Formula, System, Functional, Remark, Result
"S-doped 2H-MoSe₂ (P63/mmc, 6.25% of Se sites substituted, 2.0×10²¹ cm⁻³)", "non-SOC calculation, bulk layered phase, ordered array of charge-neutral dopants, undoped lattice constants from r2SCAN+rVV10", r²SCAN on r²SCAN+rVV10 geometries, not checked against measurements, "v_doped/v_undoped (conduction band velocity, supercell folding corrected, at the filling level for one electron per dopant) 0.99; spectral weight retained by the unfolded CB at the energy that one electron per dopant would fill it to 98 %; site-projected CB weight on S (at the filling level for 1 electron/dopant) 1.3 %; replaced-atom character of the undoped conduction band at the energy corresponding to a filling of one electron per dopant 1.0 %"
InAlP2 (P-4m2) with Ge on 3.12% of the Al sites (3.4×10²⁰ cm⁻³), "ordered alloy, periodic array of neutral dopants, at the undoped r2SCAN lattice, no spin-orbit coupling", r²SCAN, not checked against measurements, "v_doped/v_undoped (conduction band velocity, supercell folding corrected, at the filling level for one electron per dopant) 1; spectral weight retained by the unfolded CB at the energy that one electron per dopant would fill it to 94 %; site-projected CB weight on Ge (at the filling level for 1 electron/dopant) 3.3 %; replaced-atom character of the undoped conduction band at the energy corresponding to a filling of one electron per dopant 0.6 %"
AlP (F-43m) with a substitutional selenium concentration of 1.5×10²¹ cm⁻³ (6.25% of the phosphorus sublattice), "regularly spaced neutral dopants, constrained to the pristine r2SCAN cell, no SO coupling", TASK on r²SCAN geometries, not checked against measurements, "doped-to-undoped band velocity ratio at the Fermi surface, corrected for supercell band folding 1.05; fraction of spectral weight remaining in the unfolded band at the Fermi surface (FS) 89 %; Se band character at EF 3.9 %; site-projected band weight at the Fermi surface (replaced atom, before doping) 2.9 %"
γ-InSe (R3m) with P on 3.12% of the Se sites (5.3×10²⁰ cm⁻³), "bulk layered crystal, periodic array of neutral dopants, site beside 3 In (in its layer's lower half, along z), at the undoped r2SCAN+rVV10 lattice, site symmetry 3m, no spin-orbit coupling", TASK on r²SCAN+rVV10 geometries, "not checked against measurements; another form is close in energy, and other methods may prefer it", "doped-to-undoped band velocity ratio at the Fermi surface, corrected for supercell band folding 0.98; fraction of spectral weight remaining in the unfolded band at the Fermi surface (FS) 70 %; P band character at EF 16 %; site-projected band weight at the Fermi surface (replaced atom, before doping) 2.3 %"
InGaZnO4 (R3m) with Sc on 11.1% of the In sites (1.4×10²¹ cm⁻³), "crystal with Ga and Zn in separate layers, periodic array of neutral dopants, at the undoped r2SCAN lattice, no spin-orbit coupling", HSE06 on r²SCAN geometries, not checked against measurements, "v_doped/v_undoped (conduction band velocity, supercell folding corrected, at the filling level for one electron per dopant) 0.98; spectral weight retained by the unfolded CB at the energy that one electron per dopant would fill it to 97 %; site-projected CB weight on Sc (at the filling level for 1 electron/dopant) 0.8 %; replaced-atom character of the undoped conduction band at the energy corresponding to a filling of one electron per dopant 2.9 %"
F-43m InSb host with zinc incorporated at 1.56% of the indium lattice positions (2.3×10²⁰ cm⁻³), "periodic doping, neutral charge state, lattice vectors held at pristine r2SCAN+rVV10 values, SOC off", TASK on r²SCAN geometries, not checked against measurements, "doped-to-undoped band velocity ratio at the Fermi surface, corrected for supercell band folding 0.99; fraction of spectral weight remaining in the unfolded band at the Fermi surface (FS) 99 %; Zn band character at EF 0.6 %; site-projected band weight at the Fermi surface (replaced atom, before doping) 0.3 %"
4H-SiC (P63mc) with a substitutional Pb concentration of 1.3×10²¹/cm³ (2.78% of C lattice sites), "uncharged dopants in a regular array, each on a hexagonal site next to 4 silicon atoms, r2SCAN lattice as before doping, 3m symmetry at the dopant, SOC ignored", r²SCAN, "not checked against measurements; another form is close in energy, and other methods may prefer it", "v_doped/v_undoped (conduction band velocity, supercell folding corrected, at the filling level for one electron per dopant) 0.98; spectral weight retained by the unfolded CB at the energy that one electron per dopant would fill it to 75 %; site-projected CB weight on Pb (at the filling level for 1 electron/dopant) 4.9 %; replaced-atom character of the undoped conduction band at the energy corresponding to a filling of one electron per dopant 0.7 %"
GaAs (F-43m) with a substitutional yttrium concentration of 1.4×10²¹ cm⁻³ (6.25% of the gallium sublattice), "regularly spaced neutral dopants, constrained to the pristine r2SCAN cell, no SO coupling", r²SCAN, not checked against measurements, "v_doped/v_undoped (conduction band velocity, supercell folding corrected, at the filling level for one electron per dopant) 0.92; spectral weight retained by the unfolded CB at the energy that one electron per dopant would fill it to 78 %; site-projected CB weight on Y (at the filling level for 1 electron/dopant) 12 %; replaced-atom character of the undoped conduction band at the energy corresponding to a filling of one electron per dopant 3.9 %"
"MgZnO₂ (Pmc21) with Si replacing 6.25% of the Mg atoms, i.e. 1.3×10²¹ Si atoms per cm³", "ordered alloy, neutral dopants in a periodic supercell, undoped r2SCAN lattice parameters, without SOC", r²SCAN, not checked against measurements, "doped-to-undoped band velocity ratio at the Fermi surface, corrected for supercell band folding 0.98; fraction of spectral weight remaining in the unfolded band at the Fermi surface (FS) 91 %; Si band character at EF 1.4 %; site-projected band weight at the Fermi surface (replaced atom, before doping) 0.5 %"
"C-doped GaAlAs₂ (P-4m2, 6.25% of Al sites substituted, 6.8×10²⁰ cm⁻³)", "ordered alloy, neutral dopants in a periodic supercell, undoped r2SCAN lattice parameters, without SOC", TASK on r²SCAN geometries, not checked against measurements, "v_doped/v_undoped (conduction band velocity, supercell folding corrected, at the filling level for one electron per dopant) 0.90; spectral weight retained by the unfolded CB at the energy that one electron per dopant would fill it to 78 %; site-projected CB weight on C (at the filling level for 1 electron/dopant) 5.8 %; replaced-atom character of the undoped conduction band at the energy corresponding to a filling of one electron per dopant 0.7 %"
F-43m AlP host with selenium incorporated at 1.56% of the phosphorus lattice positions (3.8×10²⁰ cm⁻³), "regularly spaced neutral dopants, constrained to the pristine r2SCAN cell, no SO coupling", r²SCAN, not checked against measurements, "doped-to-undoped band velocity ratio at the Fermi surface, corrected for supercell band folding 1.01; fraction of spectral weight remaining in the unfolded band at the Fermi surface (FS) 94 %; Se band character at EF 1.7 %; site-projected band weight at the Fermi surface (replaced atom, before doping) 0.7 %"
Zr-doped MgZnO₂ (Pmc2₁) with 3.12% of the Mg sites replaced by Zr (6.6×10²⁰ cm⁻³), "ordered alloy, neutral dopants in a periodic supercell, undoped r2SCAN lattice parameters, without SOC", r²SCAN, not checked against measurements, "doped-to-undoped band velocity ratio at the Fermi surface, corrected for supercell band folding 1; fraction of spectral weight remaining in the unfolded band at the Fermi surface (FS) 96 %; Zr band character at EF 0.9 %; site-projected band weight at the Fermi surface (replaced atom, before doping) 0.3 %"
Se-substituted 3C-SiC (F-43m) at a doping level of 1.5×10²¹ atoms/cm³ (3.12% of Si lattice positions), "neutral impurities periodically arranged on sites of -43m symmetry, undoped crystal's r2SCAN cell dimensions, no spin-orbit interaction", HSE06 on r²SCAN geometries, "not checked against measurements; another form is close in energy, and other methods may prefer it; the mass is rough, as the band is strongly mixed", "doped-to-undoped band velocity ratio at the Fermi surface, corrected for supercell band folding 0.84"
2H-WSe₂ (P63/mmc) substitutionally doped with chlorine to 3.2×10²⁰ cm⁻³ (1% of the selenium sites), "non-SOC calculation, bulk layered phase, ordered array of charge-neutral dopants, undoped lattice constants from r2SCAN+rVV10", r²SCAN on r²SCAN+rVV10 geometries, not checked against measurements, "doped-to-undoped band velocity ratio at the Fermi surface, corrected for supercell band folding 0.84; fraction of spectral weight remaining in the unfolded band at the Fermi surface (FS) 76 %; Cl band character at EF 2.4 %; site-projected band weight at the Fermi surface (replaced atom, before doping) 0.3 %"
GaAlAs2 (P-4m2) with C on 1.56% of the As sites (3.4×10²⁰ cm⁻³), "ordered alloy, periodic array of neutral dopants, at the undoped r2SCAN lattice, no spin-orbit coupling", r²SCAN, not checked against measurements, "doped-to-undoped band velocity ratio at the Fermi surface, corrected for supercell band folding 0.98; fraction of spectral weight remaining in the unfolded band at the Fermi surface (FS) 98 %; C band character at EF 0.9 %; site-projected band weight at the Fermi surface (replaced atom, before doping) 1.2 %"
"InGaZnO₄:Ce (R3m, 11.1% substitution on the In site, [Ce] = 1.4×10²¹ cm⁻³)", "host crystal with unmixed Ga and Zn layers at its undoped r2SCAN lattice constants, regularly spaced neutral dopants, without spin-orbit effects", LAK on r²SCAN geometries, "not checked against measurements; dopant states pin the Fermi level, so the carrier count is an estimate", "band velocity relative to the undoped band's (corrected for the array's band folding, conduction band, at the level that 0.5 electrons per dopant would reach) 0.98; spectral weight kept by the unfolded band (conduction band, at the level that 0.5 electrons per dopant would reach) 90 %; share of the band on Ce (conduction band, at the level that 0.5 electrons per dopant would reach) 3.1 %; share of the band on the replaced atom before doping (conduction band, at the level that 0.5 electrons per dopant would reach) 3.0 %"
F-43m GaSb host with beryllium incorporated at 3.12% of the gallium lattice positions (5.5×10²⁰ cm⁻³), "periodic doping, neutral charge state, lattice vectors held at pristine r2SCAN+rVV10 values, SOC off", LAK on r²SCAN geometries, not checked against measurements, "doped-to-undoped band velocity ratio at the Fermi surface, corrected for supercell band folding 0.99; fraction of spectral weight remaining in the unfolded band at the Fermi surface (FS) 99 %; Be band character at EF 0.6 %; site-projected band weight at the Fermi surface (replaced atom, before doping) 0.8 %"
BAs (F-43m) with a substitutional zinc concentration of 1.1×10²¹ cm⁻³ (3.12% of the boron sublattice), "regularly spaced neutral dopants, constrained to the pristine r2SCAN cell, no SO coupling", r²SCAN, not checked against measurements, "doped-to-undoped band velocity ratio at the Fermi surface, corrected for supercell band folding 0.95; fraction of spectral weight remaining in the unfolded band at the Fermi surface (FS) 74 %; Zn band character at EF 7.0 %; site-projected band weight at the Fermi surface (replaced atom, before doping) 1.4 %"
F-43m InP host with mercury incorporated at 1.56% of the indium lattice positions (3.1×10²⁰ cm⁻³), "periodic doping, neutral charge state, lattice vectors held at pristine r2SCAN+rVV10 values, SOC off", r²SCAN, not checked against measurements, "doped-to-undoped band velocity ratio at the Fermi surface, corrected for supercell band folding 0.94; fraction of spectral weight remaining in the unfolded band at the Fermi surface (FS) 84 %; Hg band character at EF 3.9 %; site-projected band weight at the Fermi surface (replaced atom, before doping) 0.4 %"
F-43m GaSb host with mercury incorporated at 3.12% of the gallium lattice positions (5.5×10²⁰ cm⁻³), "periodic doping, neutral charge state, lattice vectors held at pristine r2SCAN+rVV10 values, SOC off", TASK on r²SCAN geometries, not checked against measurements, "doped-to-undoped band velocity ratio at the Fermi surface, corrected for supercell band folding 0.99; fraction of spectral weight remaining in the unfolded band at the Fermi surface (FS) 86 %; Hg band character at EF 3.5 %; site-projected band weight at the Fermi surface (replaced atom, before doping) 0.7 %"
InP (F-43m) with Sb on 3.12% of the P sites (6.1×10²⁰ cm⁻³), "periodic array of neutral dopants, at the undoped r2SCAN+rVV10 lattice, no spin-orbit coupling", LAK on r²SCAN geometries, not checked against measurements, "v_doped/v_undoped (conduction band velocity, supercell folding corrected, at the filling level for one electron per dopant) 1.01; spectral weight retained by the unfolded CB at the energy that one electron per dopant would fill it to 96 %; site-projected CB weight on Sb (at the filling level for 1 electron/dopant) 0.8 %; replaced-atom character of the undoped conduction band at the energy corresponding to a filling of one electron per dopant 1.3 %"
cubic SrTiO₃ (Pm-3m) with a 6.25% Ge fraction on the Ti sublattice (1.0×10²¹ cm⁻³), "regularly spaced neutral dopants, constrained to the pristine r2SCAN cell, no SO coupling", r²SCAN, not checked against measurements, "v_doped/v_undoped (conduction band velocity, supercell folding corrected, at the filling level for one electron per dopant) 0.97; spectral weight retained by the unfolded CB at the energy that one electron per dopant would fill it to 76 %; site-projected CB weight on Ge (at the filling level for 1 electron/dopant) 0.1 %; replaced-atom character of the undoped conduction band at the energy corresponding to a filling of one electron per dopant 6.1 %"
F-43m InSb host with cadmium incorporated at 3.12% of the indium lattice positions (4.5×10²⁰ cm⁻³), "periodic doping, neutral charge state, lattice vectors held at pristine r2SCAN+rVV10 values, SOC off", r²SCAN, not checked against measurements, "doped-to-undoped band velocity ratio at the Fermi surface, corrected for supercell band folding 0.99; fraction of spectral weight remaining in the unfolded band at the Fermi surface (FS) 96 %; Cd band character at EF 1.5 %; site-projected band weight at the Fermi surface (replaced atom, before doping) 0.7 %"
γ-InSe (R3m) doped with Zn on 2% of the In sites (3.4×10²⁰ cm⁻³), "bulk, supercell with neutral dopants, site next to 3 Se and 1 In in the lower (−z) half-layer, fixed undoped r2SCAN+rVV10 lattice, Wyckoff site symmetry 3m, spin-orbit coupling omitted", TASK on r²SCAN+rVV10 geometries, "not checked against measurements; another form is close in energy, and other methods may prefer it", "doped-to-undoped band velocity ratio at the Fermi surface, corrected for supercell band folding 0.96; fraction of spectral weight remaining in the unfolded band at the Fermi surface (FS) 80 %; Zn band character at EF 2.9 %; site-projected band weight at the Fermi surface (replaced atom, before doping) 0.5 %"
F-43m ZnSe host with lithium incorporated at 1.56% of the zinc lattice positions (3.4×10²⁰ cm⁻³), "regularly spaced neutral dopants, constrained to the pristine r2SCAN cell, no SO coupling", TASK on r²SCAN geometries, not checked against measurements, "doped-to-undoped band velocity ratio at the Fermi surface, corrected for supercell band folding 0.96; fraction of spectral weight remaining in the unfolded band at the Fermi surface (FS) 95 %; Li band character at EF 0.3 %; site-projected band weight at the Fermi surface (replaced atom, before doping) 0.4 %"
F-43m GaP host with silicon incorporated at 3.12% of the gallium lattice positions (7.7×10²⁰ cm⁻³), "regularly spaced neutral dopants, constrained to the pristine r2SCAN cell, no SO coupling", LAK on r²SCAN geometries, not checked against measurements, "doped-to-undoped band velocity ratio at the Fermi surface, corrected for supercell band folding 0.94; fraction of spectral weight remaining in the unfolded band at the Fermi surface (FS) 79 %; Si band character at EF 5.7 %; site-projected band weight at the Fermi surface (replaced atom, before doping) 1.9 %"
F-43m InP host with aluminum incorporated at 1.56% of the indium lattice positions (3.1×10²⁰ cm⁻³), "periodic doping, neutral charge state, lattice vectors held at pristine r2SCAN+rVV10 values, SOC off", LAK on r²SCAN geometries, not checked against measurements, "v_doped/v_undoped (conduction band velocity, supercell folding corrected, at the filling level for one electron per dopant) 0.99; spectral weight retained by the unfolded CB at the energy that one electron per dopant would fill it to 99 %; site-projected CB weight on Al (at the filling level for 1 electron/dopant) 0.6 %; replaced-atom character of the undoped conduction band at the energy corresponding to a filling of one electron per dopant 0.9 %"
MgZnO2 (Pmc21) with Ga on 6.25% of the Mg sites (1.3×10²¹ cm⁻³), "ordered alloy, periodic array of neutral dopants, at the undoped r2SCAN lattice, no spin-orbit coupling", TASK on r²SCAN geometries, not checked against measurements, "doped-to-undoped band velocity ratio at the Fermi surface, corrected for supercell band folding 0.99; fraction of spectral weight remaining in the unfolded band at the Fermi surface (FS) 91 %; Ga band character at EF 6.3 %; site-projected band weight at the Fermi surface (replaced atom, before doping) 0.5 %"
Sn_Ti-doped TiO₂ anatase (I41/amd) at 6.25% Ti-site occupancy (1.8×10^21 cm^-3), "regularly spaced neutral dopants, constrained to the pristine r2SCAN cell, no SO coupling", TASK on r²SCAN geometries, not checked against measurements, "v_doped/v_undoped (conduction band velocity, supercell folding corrected, at the filling level for one electron per dopant) 1.02; spectral weight retained by the unfolded CB at the energy that one electron per dopant would fill it to 86 %; site-projected CB weight on Sn (at the filling level for 1 electron/dopant) 0.0 %; replaced-atom character of the undoped conduction band at the energy corresponding to a filling of one electron per dopant 6.0 %"
2H-WSe2 (P63/mmc) with Sb on 1% of the Se sites (3.2×10²⁰ cm⁻³), "bulk layered crystal, periodic array of neutral dopants, at the undoped r2SCAN+rVV10 lattice, no spin-orbit coupling", TASK on r²SCAN+rVV10 geometries, not checked against measurements, "doped-to-undoped band velocity ratio at the Fermi surface, corrected for supercell band folding 0.95; fraction of spectral weight remaining in the unfolded band at the Fermi surface (FS) 88 %; Sb band character at EF 3.1 %; site-projected band weight at the Fermi surface (replaced atom, before doping) 0.3 %"
F-43m AlAs host with cadmium incorporated at 3.12% of the aluminum lattice positions (6.8×10²⁰ cm⁻³), "regularly spaced neutral dopants, constrained to the pristine r2SCAN cell, no SO coupling", HSE06 on r²SCAN geometries, "not checked against measurements; the mass is rough, as the band is strongly mixed", "doped-to-undoped band velocity ratio at the Fermi surface, corrected for supercell band folding 0.98"
"Sb-substituted α-Ga₂O₃ (R-3c, 1.56% Sb on the Ga site, 6.5×10²⁰ cm⁻³)", "regularly spaced neutral dopants, constrained to the pristine r2SCAN cell, no SO coupling", TASK on r²SCAN geometries, not checked against measurements, "v_doped/v_undoped (conduction band velocity, supercell folding corrected, at the filling level for one electron per dopant) 0.96; spectral weight retained by the unfolded CB at the energy that one electron per dopant would fill it to 93 %; site-projected CB weight on Sb (at the filling level for 1 electron/dopant) 1.0 %; replaced-atom character of the undoped conduction band at the energy corresponding to a filling of one electron per dopant 0.9 %"